{"compound": "free-standing (001) slab of polar orthorhombic (Pca21) ZrO₂ with 12 cation layers", "system": "polar axis c, with 1 × (OH⁻ added on the positive face and H⁺ added on the negative face) per 27 Å² cell", "method": "r2SCAN on r2SCAN+rVV10 geometries", "remark": "not checked against measurements; rough, as the bare film leaves this phase", "reaction energy relative to the bare film per pair of charges added to the surfaces, with uptake of H₂O (negative if favorable) [eV]": -1.652}
{"compound": "freestanding (100)-oriented tetragonal HfO₂ (P42/nmc) thin film with a thickness of 8 cation layers", "system": "indexed on a 3.6 × 3.6 × 5.2 Å cell, with 1 HF taken up on each face per 37 Å² cell", "method": "r2SCAN+rVV10", "remark": "not checked against measurements; it may have no barrier to the lower form; rough, as the bare film leaves this phase; only metastable", "adsorption energy per HF relative to the bare film (negative if favorable) [eV]": -2.186}
{"compound": "a free-standing (100) film of 8 cation layers cut from tetragonal (P42/nmc) Hf0.5Zr0.5O2", "system": "indexed on a 3.6 × 3.6 × 5.2 Å cell, Hf and Zr in alternate planes, with 4 H2O taken up on each face per 37 Å² cell", "method": "r2SCAN+rVV10", "remark": "this method missed its lab check; rough, as the bare film leaves this phase", "adsorption energy per H₂O relative to the bare film (negative if favorable) [eV]": -1.222}